DFT results

Compound & Method & Remark & Minimum energy thermochemically required for the reaction at 0 K [eV] \\
\hline
electron-attachment-induced SH loss from gas-phase SeH(SH) giving SeH⁻ & B2GP-PLYP-D3(BJ)//ωB97X-D3(BJ) & not checked against measurements & 0.20 \\
electron-attachment-induced fragmentation of vapor-phase CFBr$_2$I into CFBrI⁻ and neutral Br & B2GP-PLYP-D3(BJ)//ωB97X-D3(BJ) & not checked against measurements & 0.10 \\
the gas-phase dissociative ionization e⁻ + HCl → Cl + H⁺ + 2 e⁻ & PBE0-D3(BJ)//ωB97X-D3(BJ) & not checked against measurements & 17.94 \\
EI fragmentation HfCl$_4$(PH$_3$) + e⁻ → [PH$_3$]⁺ + HfCl$_4$ + 2e⁻ (gas phase) & ωB97M-V//ωB97X-D3(BJ) & not checked against measurements & 10.22 \\
the gas-phase ion-pair formation e⁻ + RuF(NH2) → RuF⁺ + NH2⁻ + e⁻ & B2GP-PLYP-D3(BJ)//ωB97X-D3(BJ) & not checked against measurements & 10.93 \\
gas-phase dissociative ionization e⁻ + RuCpEt → RuCp⁺ + C2H5 + 2 e⁻ & PBE0-D3(BJ)//ωB97X-D3(BJ) & not checked against measurements & 8.77 \\
gas-phase dissociative electron attachment e⁻ + Nb(NtBu)(NEt2)2 → Nb(NtBu)(NEt2) + NEt2⁻ & ωB97M-V//ωB97X-D3(BJ) & not checked against measurements; a ground state's spin is unsure & 3.29 \\
the gas-phase dissociative ionization e⁻ + SiH2(OSiMe3) → SiH(OSiMe3) + H⁺ + 2 e⁻ & PBE0-D3(BJ)//ωB97X-D3(BJ) & not checked against measurements & 16.14 \\